Computed values

SiHF2–GeH3 + H2O (aqueous Si–Ge cleavage, SiGe cluster model), associative reaction in pure water with 3 more waters included explicitly
functional: DLPNO-CCSD(T)/CBS//B3LYP-D4 plus ωB97M-V/SMD solvation
remark: this method missed its lab check; ωB97M-V's barriers for Ge and SiGe are far above those from measured etch rates
Gibbs energy of activation at 25 °C taken as the largest increase from the reactants or any preceding minimum: 71.3 kJ/mol
common logarithm of the transition-state theory (TST) rate per bond per second in pure water at 25 °C: 0.3

wurtzite AlN with a nitrogen vacancy at a 180° domain wall on the (10-10) plane, IDB* zigzag wall, q = +1, 93 Å² of wall per defect, wall kept planar as it moves
functional: HSE06 on r²SCAN+rVV10 geometries
remark: not checked against measurements
energy barrier for moving the defect-free domain wall over the same wall area: 3.071 eV

dissociative attachment process e + AlH3 → H + AlH2⁻ in the gas phase
functional: B2GP-PLYP-D3(BJ)//ωB97X-D3(BJ)
remark: not checked against measurements
0 K thermochemical threshold energy: 2.58 eV

reaction of H2O with Si(OH)(OSiH3)3 in water to give SiH3(OH) and Si(OH)2(OSiH3)2, undissociated species, c = 1 mol/L, pure H2O as implicit solvent only
functional: ωB97M-V/C-PCM//B3LYP-D4
remark: checked against only a few measurements
free-energy change ΔG from reactants to products at 25 °C: 4.2 kJ/mol

amorphous InGaZnO4 cooled from the melt at 3 K/ps, O atom (bonded to 1 In, 1 Ga and 2 Zn; 3.07 Å from the defect) at an O vacancy holding two H (charge +2; as one H on metal and a hydroxyl; the missing O was bonded to 1 In, 1 Ga and 2 Zn; nearest metals Ga at 1.9 Å, Zn at 2.1 Å, Zn at 2.5 Å, In at 2.6 Å and Ga at 3.5 Å)
functional: LAK on r²SCAN geometries
remark: such values missed their lab check; a learned potential made the glass; includes a lasting rearrangement of the glass
oxygen-17 quadrupolar coupling C_Q: 2.32 MHz

gaseous SiMe3I⁻, doublet, in loosely held pieces, anion of: iodotrimethylsilane
functional: ωB97X-D3(BJ)
remark: the ion is at best metastable
ZPE: 3.013 eV

[Ce(C2H5NO2)(OH)(H2O)5]3+ in water, distorted dodecahedral, singlet, ligand bound by 2 carboxyl O, protonated at amine N; ligand, in any protonation state: glycinate
functional: ωB97M-V/SMD//B3LYP-D4 with no outer waters
HOMO level: -11.445 eV
lowest unoccupied MO energy (orbital may be spatially diffuse): -2.126 eV
ΔG_solv (implicit solvent): -1715.1 kJ/mol
total dipole moment (COM origin): 15.08 D

Rh2Ga9 in Pc, No. 7, r2SCAN-relaxed structure, b < a < c
functional: r²SCAN with spin–orbit coupling + Boltzmann transport with a constant relaxation time
remark: the same calculation in r2SCAN missed its lab check on Hall coefficients for a constant mean free path
ordinary RH at 295 K (low-field limit, directional average, negative if electron-like): -1.50 ×10⁻¹⁰ m³/C

NiSi in Pnma, No. 62, glide by [100] on the (010) slip plane, glide-plane interlayer distance 1.67 Å, b the shortest and c the longest cell axis
functional: DFT-r2SCAN
magnitude of the slip displacement vector: 5.111 angstrom

gas-phase dissociation W(NtBu)(NMe2)2 → W(NMe2)2 + NtBu
functional: r²SCAN-D4//ωB97X-D3(BJ)
remark: not checked against measurements; a ground state's spin is unsure
bond dissociation energy at 0 K: 5.88 eV

MoOCl4 on Si-terminated tetragonal MoSi2(112) with 12.1 preadsorbed O atoms per nm², 1.24 nm² of surface per periodic cell
functional: r²SCAN+rVV10//rev-vdW-DF2
remark: the same calculation in rev-vdW-DF2 missed its lab check on clean surfaces; the surface itself rearranges; an adsorbed state may be short-lived; it may split as it lands; the layer has a lower arrangement that the search missed; may include a further rebuilding of the surface
energy of adsorption (negative = exothermic): -2.37 eV

α-cristobalite SiO2(101) with 4.9 single silanols per nm², Hf atom (in C8H21HfN2; bonded to H and 2 N, and to 2 O of the surface) of the adsorbed product of the step O-Hf(NEt2)3* → O-HfH(NEt2)2* + EtN=CHMe (earlier: Hf(NEt2)4 binds at O-H and loses NEt2 as HNEt2), coverage 0.61 per nm²
functional: PBEsol ΔSCF on r²SCAN+rVV10 geometries
remark: not checked against measurements; the product may have lower forms; less sure for a transition metal in a compound
core-level Hf 4f7/2 binding-energy shift (relative to Hf bonded to 4 N in gaseous Hf(NEt2)4): 0.81 eV